Calculated properties

Task: estimate the r²SCAN+D3(BJ)-ATM result for Hf2SnGeO8 [I-4m2].
Answer: mean electronic relative permittivity 4.183, long-wavelength refractive index (mean over directions) 2.045 and birefringence (extraordinary less ordinary index) 0.140

Q: What does r²SCAN+rVV10+SOC give for Sr3Ga2SnSi [Imm2]?
A: The density of states within about 0.2 eV of the Fermi level is 0.277 states/eV per atom.

Q: What does PBEsol+DMFT give for full-Heusler Co2FeAl ((001) biaxial strain, ε∥ = -3%, ε⊥ = 0)?
A: The largest lasting moment of a d shell in the paramagnet is 2.467 μB and the largest instantaneous moment of a d shell is 2.703 μB.

Q: What does MACE-MPA-0+D3(BJ) (machine-learned potential) give for In3Ga4P6As [R3m] ((0001) plane strained biaxially by -1.5%)?
A: The energy relative to the unstrained cell is 4.894 meV/atom and the mean in-plane stress, positive in tension is -2.312 GPa.

Task: estimate the r²SCAN result for AlIn5As6 [P-31m].
Answer: formation energy -0.11 eV/atom

Q: What does r²SCAN-L give for CdNbCu4 [F-43m]?
A: The volume is 14.0 Å³/atom.

Task: estimate the OFR2 result for Ga2AlPSb2 [I-4m2].
Answer: volume 25.6 Å³/atom

Task: estimate the r²SCAN-L result for Y2AgO2 [Fmmm].
Answer: density of states within about 0.4 eV of the Fermi level 0.198 states/eV per atom

Task: estimate the GGA-PBEsol result for AgIr7 [P4/mmm].
Answer: volume 14.4 Å³/atom

Task: estimate the GGA-PBEsol result for NaPbIrH6 [P3m1] (remark: without LO-TO splitting).
Answer: highest zone-center phonon frequency 2018 cm-1

Task: estimate the GGA-PBEsol result for CdPtH6 [R-3].
Answer: volume 9.0 Å³/atom

Q: What does GGA-PBEsol give for VWIrAu [Pmmm] (remark: without LO-TO splitting)?
A: The highest zone-center phonon frequency is 239 cm-1.

Task: estimate the DFT-LDA result for CaPdPtGa2 [I-4m2].
Answer: density of states within about 0.2 eV of the Fermi level 0.421 states/eV per atom

Task: estimate the r²SCAN result for Ni2Al [Cmc2_1] (under 5 GPa).
Answer: lowest optical phonon at the zone centre (negative if imaginary) 80.99 cm⁻¹

Q: What does HSE give for GdScO2 [R-3m] (at 4 GPa)?
A: The computed band gap is 0.00 eV.

Q: What does RPA@r²SCAN give for Ga4N3P [P3m1]?
A: The formation energy is -0.40 eV/atom.